transition-state theory on r2SCAN+rVV10 gives the reaction MoCl5 → MoCl4* + Cl* at a full inhibitor layer of pinacolborane (bound by HBpin + H* → BC6H12O2* + H2; 2.7 per nm²), less one molecule per cell, on amorphous Al2O3 with 7.2 OH per nm² (1.11 nm² cell, gas at 10 Pa) (remark: not checked against measurements; from a constrained structure, not a true saddle; one patch of a glass that a learned potential made; the product can fall back, so it assumes a further step that takes 1 s; the slab has a lower form; with estimated vibrations) a log10 of the net rate per site in s⁻¹, ignoring competing reactions (250 °C) of -6.7, a log10 of the net rate per site in s⁻¹, ignoring competing reactions (400 °C) of -8.3 and a log10 of the net rate per site in s⁻¹, ignoring competing reactions (550 °C) of -9.3.
transition-state theory on rev-vdW-DF2//r2SCAN+rVV10 gives the reaction [C8H18O3P]H* + Hf(NMe2)4 → [C8H18O3P]Hf(NMe2)3* + HNMe2 (Hf(NMe2)4 = tetrakis(dimethylamido)hafnium) at a full inhibitor layer of octylphosphonic acid (bound by OctPO3H2 → PC8H18O3* + ½ H2; 5.7 per nm²) on bare (0001) face of ruthenium (1.57 nm² supercell, gas pressure 10 Pa) (remark: not checked against measurements; a lower path may exist; an inhibitor lifts off the surface, over an unknown barrier; from a constrained structure, not a true saddle; the final products' energy is unknown; with estimated vibrations) a log10 of the net rate per site in s⁻¹, ignoring competing reactions (150 °C) of -119.1, a log10 of the net rate per site in s⁻¹, ignoring competing reactions (250 °C) of -97.7 and a log10 of the net rate per site in s⁻¹, ignoring competing reactions (350 °C) of -83.0.
transition-state theory on optB88-vdW//r2SCAN+rVV10 gives the reaction O-H* + MoF6 → O-MoF5* + HF (with that O pulled off the surface in the product's settled form) on amorphous InGaZnO4 surface with an OH density of 6.9 nm⁻² (1.16 nm² supercell, gas pressure 10 Pa) (remark: r2SCAN+rVV10 missed its lab check on sticking probabilities; a lower, reacted state exists; includes a rearrangement of the surface; one patch of a glass that a learned potential made; other bonds change too; the slab has a lower form; with estimated vibrations) a log10 of the net rate per site in s⁻¹, ignoring competing reactions (150 °C) of 1.9, a log10 of the net rate per site in s⁻¹, ignoring competing reactions (250 °C) of 3.9, a log10 of the net rate per site in s⁻¹, ignoring competing reactions (350 °C) of 4.2 and a log10 of the net rate per site in s⁻¹, ignoring competing reactions (450 °C) of 4.1.
transition-state theory on optB88-vdW//r2SCAN+rVV10 gives the reaction Mo(CO)6 → Mo(CO)5* + CO* at a full inhibitor layer of ethanethiol (bound by EtSH → C2H5S* + ½ H2; 5.9 per nm²), less one molecule per cell, on bare (110) face of molybdenum (1.54 nm² supercell, gas pressure 10 Pa) (remark: not checked against measurements; from a constrained structure, not a true saddle; the inhibitors move aside, over an unknown barrier; the top may be a constrained point on the way into the layer; with estimated vibrations) a log10 of the net rate per site in s⁻¹, ignoring competing reactions (150 °C) of -14.0, a log10 of the net rate per site in s⁻¹, ignoring competing reactions (250 °C) of -11.9 and a log10 of the net rate per site in s⁻¹, ignoring competing reactions (350 °C) of -10.5.
transition-state theory on rev-vdW-DF2//r2SCAN+rVV10 predicts that the reaction O-H* + HfCpCl3 → O-Hf(C5H5)Cl2* + HCl (HfCpCl3 = trichloro(cyclopentadienyl)hafnium) at a full inhibitor layer of aniline (bound by aniline + OH* → C6H6N* + H2O; 4.2 per nm²), less one molecule per cell, on amorphous HfO2 surface with an OH density of 6.7 nm⁻² (1.19 nm² supercell, gas pressure 10 Pa) (remark: not checked against measurements; from a constrained structure, not a true saddle; one patch of a glass that a learned potential made; other bonds change too; the true top may be higher; with estimated vibrations) has a log10 of the net rate per site in s⁻¹, ignoring competing reactions (150 °C) of -8.8, a log10 of the net rate per site in s⁻¹, ignoring competing reactions (250 °C) of -7.7 and a log10 of the net rate per site in s⁻¹, ignoring competing reactions (350 °C) of -6.9.
transition-state theory on r2SCAN+rVV10 gives the reaction Hf(NMe2)4 → Hf(NMe2)3* + NMe2* (Hf(NMe2)4 = tetrakis(dimethylamido)hafnium) at a full inhibitor layer of (dimethylamino)dimethyl(octyl)silane (bound by SiMe2(nOct)(NMe2) → SiC11H26N* + CH3*; 1.3 per nm²) on bare (110) face of tungsten (1.48 nm² supercell, gas pressure 10 Pa) (remark: not checked against measurements; a product has no bond to the surface, and might desorb; an unconfirmed saddle; includes a rearrangement of the surface; the inhibitors move aside, over an unknown barrier; the product can fall back, so it assumes a further step that takes 1 s; with estimated vibrations) a log10 of the net rate per site in s⁻¹, ignoring competing reactions (150 °C) of -21.6, a log10 of the net rate per site in s⁻¹, ignoring competing reactions (250 °C) of -19.0 and a log10 of the net rate per site in s⁻¹, ignoring competing reactions (350 °C) of -18.5.
transition-state theory on optB88-vdW//r2SCAN+rVV10 predicts that the reaction Ru(EtCp)2 → C14H17Ru* + H* (by C-H scission; Ru(EtCp)2 = bis(ethylcyclopentadienyl)ruthenium) at a full inhibitor layer of butyltrihydroxysilane (bound by Si(nBu)(OH)3 → SiC4H11O3* + ½ H2; 5.4 per nm²) on bare (111) face of copper (1.48 nm² supercell, gas pressure 10 Pa) (remark: not checked against measurements; a surface atom is drawn up, over an unknown barrier; from a constrained structure, not a true saddle; the final products' energy is unknown; the reference layer relaxed to a lower form; with estimated vibrations) has a log10 of the net rate per site in s⁻¹, ignoring competing reactions (150 °C) of -34.8, a log10 of the net rate per site in s⁻¹, ignoring competing reactions (250 °C) of -28.2 and a log10 of the net rate per site in s⁻¹, ignoring competing reactions (350 °C) of -23.8.
transition-state theory on optB88-vdW//r2SCAN+rVV10 predicts that the reaction Ru(EtCp)2 → C14H17Ru* + H* (by C-H scission; Ru(EtCp)2 = bis(ethylcyclopentadienyl)ruthenium) at a full inhibitor layer of pyridine (bound by pyridine → C5H4N* + H*; 2.0 per nm²), less one molecule per cell, on amorphous MoO3 slab with a surface OH density of 4.1 per nm², modeling the native oxide on molybdenum (1.46 nm² supercell, gas pressure 10 Pa) (remark: not checked against measurements; an unconfirmed saddle; its electronic state is in doubt; one patch of a glass that a learned potential made; the product can fall back, so it assumes a further step that takes 1 s; with estimated vibrations) has a log10 of the net rate per site in s⁻¹, ignoring competing reactions (150 °C) of -19.3, a log10 of the net rate per site in s⁻¹, ignoring competing reactions (250 °C) of -18.3 and a log10 of the net rate per site in s⁻¹, ignoring competing reactions (350 °C) of -17.6.
transition-state theory on rev-vdW-DF2//r2SCAN+rVV10 predicts that the reaction [C6H6N]* + MoO2Cl2 → Cl* + [C6H6N]MoO2Cl at a full inhibitor layer of aniline (bound by aniline → C6H6N* + ½ H2; 4.3 per nm²) on pristine NiAl(110) (0.92 nm² supercell, gas pressure 10 Pa) (remark: not checked against measurements; from a constrained structure, not a true saddle; the top may be a constrained point on the way into the layer; with estimated vibrations) has a log10 of the net rate per site in s⁻¹, ignoring competing reactions (250 °C) of -13.1, a log10 of the net rate per site in s⁻¹, ignoring competing reactions (400 °C) of -10.4 and a log10 of the net rate per site in s⁻¹, ignoring competing reactions (550 °C) of -8.7.
transition-state theory on r2SCAN+rVV10 predicts that the reaction Ru(tmm)(CO)3 → Ru(tmm)(CO)2* + CO* (Ru(tmm)(CO)3 = tricarbonyl(trimethylenemethane)ruthenium) at a full inhibitor layer of benzoic acid (bound by PhCOOH → C7H5O2* + ½ H2; 5.6 per nm²), less one molecule per cell, on bare TiN(100) (1.78 nm² cell, gas at 10 Pa) (remark: not checked against measurements; from a constrained structure, not a true saddle; other bonds change too; the final products' energy is unknown; with estimated vibrations) has a log10 of the net rate per site in s⁻¹, ignoring competing reactions (150 °C) of -45.8, a log10 of the net rate per site in s⁻¹, ignoring competing reactions (250 °C) of -37.5 and a log10 of the net rate per site in s⁻¹, ignoring competing reactions (350 °C) of -31.8.
transition-state theory on HSE06-D3(BJ)//r2SCAN+rVV10 gives the reaction Ru(C6H6)(chd) → Ru(C6H6)* + chd (Ru(C6H6)(chd) = (benzene)(1,3-cyclohexadiene)ruthenium) on β-Si3N4(0001) with 6.0 OH and 6.0 NH per nm² (1.50 nm² cell, gas at 10 Pa) (remark: r2SCAN+rVV10 missed its lab check on sticking probabilities; a higher saddle may lie on the way; a lower path may exist; a structure isn't fully relaxed; the saddle covers only part of the step; the saddle may be that of another motion; the slab has a lower form; with estimated vibrations) a log10 of the net rate per site in s⁻¹, ignoring competing reactions (150 °C) of -36.6, a log10 of the net rate per site in s⁻¹, ignoring competing reactions (250 °C) of -29.9, a log10 of the net rate per site in s⁻¹, ignoring competing reactions (350 °C) of -25.4 and a log10 of the net rate per site in s⁻¹, ignoring competing reactions (450 °C) of -22.1.
transition-state theory on optB88-vdW//r2SCAN+rVV10 gives the reaction Si-H* + Mo(PhEt)2 → Si-Mo(PhEt)(PhEt·H)* (Mo(PhEt)2 = bis(ethylbenzene)molybdenum) on α-cristobalite SiO2(101) surface with 4.9 Si-H groups per nm² (1.63 nm² supercell, gas pressure 10 Pa) (remark: r2SCAN+rVV10 missed its lab check on sticking probabilities; a lower path may exist; the path runs on past a lower product; the product can fall back, so it assumes a further step that takes 1 s; the saddle may be that of another motion; with estimated vibrations) a log10 of the net rate per site in s⁻¹, ignoring competing reactions (150 °C) of -20.4, a log10 of the net rate per site in s⁻¹, ignoring competing reactions (250 °C) of -19.1, a log10 of the net rate per site in s⁻¹, ignoring competing reactions (350 °C) of -18.1 and a log10 of the net rate per site in s⁻¹, ignoring competing reactions (450 °C) of -17.4.
transition-state theory on r2SCAN+rVV10 gives the reaction C2H5O* + H2O → EtOH + OH* at a full inhibitor layer of ethanol (bound by EtOH + OH* → C2H5O* + H2O; 3.4 per nm²) on OH-terminated a-WO3 (4.1 OH/nm²) as a model for tungsten native oxide (1.46 nm² supercell, gas pressure 10 Pa) (remark: this method missed its lab check on layers' densities and losses; a lower path may exist; one patch of a glass that a learned potential made; the loss may only thin the layer) a log10 of the net rate per site in s⁻¹, ignoring competing reactions (150 °C) of -7.2, a log10 of the net rate per site in s⁻¹, ignoring competing reactions (250 °C) of -5.2, a log10 of the net rate per site in s⁻¹, ignoring competing reactions (350 °C) of -3.8 and a log10 of the net rate per site in s⁻¹, ignoring competing reactions (450 °C) of -2.8.
transition-state theory on optB88-vdW//r2SCAN+rVV10 predicts that the reaction Si-H* + MoO2(acac)2 → Si-(MoO2(acac)2·H)* (MoO2(acac)2 = bis(acetylacetonato)dioxomolybdenum) on H-passivated Si(100)-2×1 with each dimer atom bonded to one H (2.36 nm² supercell, gas pressure 10 Pa) (remark: r2SCAN+rVV10 missed its lab check on sticking probabilities; a spin crossing wasn't calculated; the path was followed in a higher electronic state) has a log10 of the net rate per site in s⁻¹, ignoring competing reactions (150 °C) of -2.6, a log10 of the net rate per site in s⁻¹, ignoring competing reactions (250 °C) of -2.7, a log10 of the net rate per site in s⁻¹, ignoring competing reactions (350 °C) of -3.9 and a log10 of the net rate per site in s⁻¹, ignoring competing reactions (450 °C) of -5.3.
transition-state theory on r2SCAN+rVV10 gives the reaction RuCpEt(CO)2 → Ru(C5H5)Et(CO)* + CO* (RuCpEt(CO)2 = dicarbonyl(cyclopentadienyl)(ethyl)ruthenium) on bare Co(0001) (0.84 nm² cell, gas at 10 Pa) (remark: this method missed its lab check on sticking probabilities) a log10 of the net rate per site in s⁻¹, ignoring competing reactions (150 °C) of 4.2, a log10 of the net rate per site in s⁻¹, ignoring competing reactions (250 °C) of 4.2, a log10 of the net rate per site in s⁻¹, ignoring competing reactions (350 °C) of 4.1 and a log10 of the net rate per site in s⁻¹, ignoring competing reactions (450 °C) of 4.0.
transition-state theory on optB88-vdW//r2SCAN+rVV10 predicts that the reaction Ru(EtCp)2 → Ru(EtCp)* + EtCp* (Ru(EtCp)2 = bis(ethylcyclopentadienyl)ruthenium) at a full inhibitor layer of (dimethylamino)trimethylsilane (bound by SiMe3(NMe2) → SiC5H14N* + ½ H2; 1.9 per nm²) on bare (111) face of iridium (1.59 nm² supercell, gas pressure 10 Pa) (remark: not checked against measurements; a higher saddle may lie on the way; from a constrained structure, not a true saddle; the inhibitors move aside, over an unknown barrier; the product can fall back, so it assumes a further step that takes 1 s; the top may be a constrained point on the way into the layer; with estimated vibrations) has a log10 of the net rate per site in s⁻¹, ignoring competing reactions (150 °C) of -33.8, a log10 of the net rate per site in s⁻¹, ignoring competing reactions (250 °C) of -30.1 and a log10 of the net rate per site in s⁻¹, ignoring competing reactions (350 °C) of -27.6.
transition-state theory on optB88-vdW//r2SCAN+rVV10 predicts that the reaction Mo(NtBu)2(NMe2)2 → C12H29MoN4* + H* (by C-H scission; Mo(NtBu)2(NMe2)2 = bis(tert-butylimido)bis(dimethylamido)molybdenum) on disordered RuO2 layer on Ru(0001), with 3.8 OH per nm² (a model of ruthenium's native oxide) (1.57 nm² cell, gas at 10 Pa) (remark: r2SCAN+rVV10 missed its lab check on sticking probabilities; includes a change of the surface's moments; its electronic state is in doubt; one patch of a glass that a learned potential made; the product can fall back, so it assumes a further step that takes 1 s; with estimated vibrations) has a log10 of the net rate per site in s⁻¹, ignoring competing reactions (150 °C) of -5.1, a log10 of the net rate per site in s⁻¹, ignoring competing reactions (250 °C) of -4.2, a log10 of the net rate per site in s⁻¹, ignoring competing reactions (350 °C) of -3.6 and a log10 of the net rate per site in s⁻¹, ignoring competing reactions (450 °C) of -3.2.